Simulation summary

With DFT-PBEsol, we obtain for antifluorite dipotassium selenide (Fm3̄m) a Poisson's ratio (Hill average) of 0.290, a longitudinal speed of sound in a polycrystal of 3.530 km/s, a transverse speed of sound in a polycrystal of 1.921 km/s and an elastic Debye temperature of 192.5 K. With DFT-r2SCAN, we obtain for Pt₂Al₃ (P3̄m1) (under uniaxial strain of +0.5% in the [0001] direction) a density of states within about 0.2 eV of the Fermi level of 0.162 states/eV per atom, a Drude plasma energy (mean over directions) of 5.523 eV, a Drude plasma energy (in the basal plane) of 6.028 eV, a Drude plasma energy (along c) of 4.341 eV, a resistivity times mean free path, ρλ (mean over directions) of 17.42 10⁻¹⁶ Ω m² and a resistivity times mean free path, ρλ (in the basal plane) of 14.60 10⁻¹⁶ Ω m².